DFT results

At the LDA level, an isolated sheet of AlIn5Te3Se3 (remark: doubtful) shows an electron affinity of 4.5 eV.